DFT results

Compound & Symmetry & System & Functional & Result \\
\hline
monoclinic Hf$_{4}$Se$_{5}$Te$_{3}$ & Cm & Cm atomic arrangement with 46% mixed pairs & PBE+D3(BJ) & electronic density of states near the Fermi level (within about 0.4 eV) 0.184 states/eV per atom; energy per atom referenced to the Cm-ordered phase with 33% unlike pairs 1.366 meV per atom \\
tetragonal HfTi$_{3}$N$_{4}$ & P4/mmm & ε$_{biax}$ = +3% in the (100) plane, all other strains zero & DFT-PBEsol & electronic density of states near the Fermi level (within about 0.2 eV) 0.442 states/eV per atom \\
InAl2GaO6 & R3 & +1% biaxial strain in the (0001) plane & DFT-PBE & lowest ω$_{opt}$(Γ) (< 0 if imaginary) 151.2 1/cm; ⟨ε$_{∞}$⟩ 4.075; isotropically averaged refractive index n(λ → ∞) 2.019; Δn (n$_{e}$ − n$_{o}$) -0.056 \\
monoclinic Ta$_{3}$WC$_{2}$N$_{2}$ & Cm & -1.2% biaxial strain parallel to (100) & DFT-PBE & longest C–neighbour distance in the first coordination sphere 2.253 Å; ε$_{⊥}$ (normal to the (100) plane) 0.406 % \\